First-principles data

With HSE, we obtain for a neutral vacant S site (site 4 of 4) in orthorhombic Zn₃Mg₂S₄Se (Imm2) (30-atom cell, from the pure elements) (remark: doubtful: it includes the strain energy of another functional's geometry) a defect formation energy of 4.0 eV. With SevenNet-l3i5 (machine-learned potential), we obtain for a neutral vacant Mg site (11-fold site) in tetragonal In₂Mg₄N (I4₁/amd) (28-atom cell, from the pure elements) a defect formation energy of 0.9 eV. Calculations on a neutral vacant S site (site 3 of 6) in monoclinic Hf₅S₆Se₂Te₂ (Cm) (30-atom cell, from the pure elements) with rVV10 (remark: doubtful: it relaxed to a cell whose proportions differ from the given one's by over 8%) yield a defect formation energy of 4.1 eV. With mBEEF, we obtain for a neutral N vacancy (next to 1 Nb and 3 Ta) in Ta3NbC2N2 (P3m1) (32-atom cell, from the pure elements) (remark: doubtful: it includes the strain energy of another functional's geometry) a defect formation energy of 2.0 eV. Calculations on neutral Si on the Sn site in trigonal Si₂GeSn (P3̄m1) (32-atom cell, from the pure elements) with TPSS (remark: doubtful: it includes the strain energy of another functional's geometry) yield a defect formation energy of -0.3 eV. Calculations on a neutral Pd vacancy (site 3 of 3) in Pd5Sn (Cmmm) (36-atom cell, Pd-rich) with HSE (remark: doubtful: it includes the strain energy of another functional's geometry) yield a defect formation energy of 1.4 eV. With HSE, we obtain for a neutral vacant Pt site in tetragonal Ni₂PtMo (I4/mmm) (32-atom cell, from the pure elements) (remark: doubtful: it includes the strain energy of another functional's geometry) a defect formation energy of 2.6 eV. With GGA-PBEsol, we obtain for a neutral vacant N site in hexagonal ZrHfN₂ (P6̄m2) (48-atom cell, from the pure elements) a defect formation energy of 3.5 eV. With MACE-MPA-0 (machine-learned potential), we obtain for neutral Sn on the Pd site (next to 3 Sn and 6 Y) in trigonal SnPdY (P31m) (27-atom cell, from the pure elements) a defect formation energy of 1.5 eV. With GGA-PBEsol, we obtain for a neutral Fe-on-Pt antisite in Mn2FePt2Ni7 (Cmmm) (24-atom cell, from the pure elements) a defect formation energy of 0.9 eV. Calculations on a neutral Zn-on-Be antisite in BeZnSe2 (Pmc21) (32-atom cell, from the pure elements) with rVV10 (remark: doubtful: it includes the strain energy of another functional's geometry) yield a defect formation energy of 0.4 eV. Calculations on a neutral vacant W site (site 1 of 3) in tetragonal W₇Ta (P4̄m2) (32-atom cell, W-rich) with r²SCAN yield a defect formation energy of 4.3 eV.